formula & space group & system & theory & remark & result & lab value \\
\hline
ordered TiS0.5Se1.5 & - & two-dimensional structure, -1.5% uniaxial strain in its plane, at right angles to a shortest lattice vector & r2SCAN & - & work function 5.41 eV & - \\
hexagonal CCu6Te & P-6m2 & - & LDA & - & energy of formation 0.76 eV per atom & - \\
cubic Br12CdCs4Pb3 & Im-3m & - & r2SCAN & - & lattice constant a 11.68 Å; density 4.635 g/cm³; mean distance to the nearest neighbour 3.122 Å & - \\
orthorhombic N6Nb4TiV & Pmm2 & at 12 GPa & r2SCAN & - & lattice constant a 3.016 Å; lattice constant b 4.298 Å; lattice constant c 9.154 Å; density 7.760 g/cm³; mean distance to the nearest neighbour 2.117 Å; shortest distance from V to its first shell of neighbours 2.062 Å & - \\
tetragonal AsBiIn2 & P-4m2 & - & LDA & - & calculated band gap 0.00 eV & - \\
w-BN & - & - & PBEsol & - & elastic Debye temperature 1904 K & Debye temperature = 1460 K (w-BN (wurtzite)) \\
orthorhombic Ge2NiTi & Pmn21 & -2.25% uniaxial strain along [100] & PBE & - & density of states within about 0.2 eV of the Fermi level 0.478 states/eV per atom; energy relative to the unstrained cell 3.229 meV/atom; uniaxial stress, positive in tension -3.026 GPa & - \\
rhombohedral Al2O3 & R3m & - & PBE+D3 & doubtful: it includes the strain energy of another functional's geometry & energy of formation -2.98 eV per atom & Al2O3 (hexagonal, R-3c): formation enthalpy = -1675 kJ/mol, or -3.472 eV/atom (298.15 K) \\
trigonal AsCd2MgP & P3m1 & +1.2% uniaxial strain along [11-20] & PBEsol & - & energy relative to the unstrained cell 0.499 meV/atom; uniaxial stress, positive in tension 0.721 GPa & - \\
monoclinic ordered Ge0.25Si0.75O2 & P2/m & -3.6% uniaxial strain along [100] & PBE & - & longest distance from Ge to its first shell of neighbours 1.934 Å; mean transverse strain 1.008 % & - \\
rock-salt HfC & Fm-3m & +2.25% shear strain between [001] and [110] & PBE & - & density of states within about 0.2 eV of the Fermi level 0.142 states/eV per atom & - \\
hexagonal ordered In0.5Al0.5Sn2As & P-6m2 & - & SevenNet-0 (machine-learned potential) & - & elastic constant C44 19.38 GPa & - \\